Computed values

Calculations on the gas-phase abstraction step Co(TMEDA)Cl₂ + Cl → Co(CH₃N(CH₂)CH₂CH₂N(CH₃)CH₃)Cl₂ + HCl (tmeda: tetramethylethylenediamine) with ωB97X-D3(BJ) yield a Cl-H distance (new bond in the second product) of 1.28 Å, a Cl-H Mayer bond order (new bond in the second product) of 0.99 and a Hirshfeld charge on the Cl in the second product of -0.13 e.